[r2SCAN] Ta3W2Mo in P2/m, (100) surface, 11.2 Å film: surface energy = 3.5 J/m²
[r2SCAN] InGa2AlP4 in P3m1, Tl substituting for In, 1 in 4: calculated widest gap near the Fermi level = 1.274 eV, calculated gap between filled and empty levels = 1.274 eV
[HSE06] hexagonal NaBC in P-6m2: bulk modulus = 144 GPa
[HSE06] tetragonal Sn3Ge2Si in I-4m2, (100)-oriented surface, 6.5 Å film, hydrogen-capped (remark: doubtful: it includes the strain energy of another functional's geometry): surface energy relative to the bulk and H2 molecules = 0.344 J/m²
[r2SCAN] VNbO4 in Cmm2: magnetic moment = 0.3 μB per atom
[vdW-DF-C09] monoclinic Ca3Pd2Au7 in C2/m, Na dopant on a Ca site (20-fold site), 1 in 9: density of states within about 0.4 eV of the Fermi level = 0.357 states/eV per atom
[HSE12] monoclinic Ga6Te4SeS in Cm, two-dimensional (2D) nanosheet, 1 layer: calculated band gap = 2.6 eV
[r2SCAN+rVV10] In3Ga3AlAs7 in Cm, Zn substituting for Ga (site 2 of 3), 1 in 9 (remark: doubtful): substitution energy = 0.7 eV